Calculated properties

According to r2SCAN+rVV10, the short-circuited MoN(0001)/Pca2_1-Hf₀.₅Zr₀.₅O₂(001)/MoN(0001) heterostructure with each electrode terminated by its N plane (8 cation planes thick, ordered alloy, NiAs-type MoN strained to fit the film, abrupt single-domain model, polarization counted from cubic fluorite, at the interface that the polarization points toward) (remark: not checked against measurements; the electrode is strained by up to 8.1%; an electrode reconstructed) has a density of atomic contacts across the interface between film-side O and electrode-side N of 3.8 per nm², a shortest distance from a film oxygen atom to an electrode nitrogen atom of 1.40 angstrom, a mean interfacial bond length between film O and electrode N of 1.40 angstrom, a density of atomic contacts across the interface between film-side Zr and electrode-side N of 7.6 per nm², a shortest distance from a film zirconium atom to an electrode nitrogen atom of 2.16 angstrom and a mean interfacial bond length between film Zr and electrode N of 2.48 angstrom.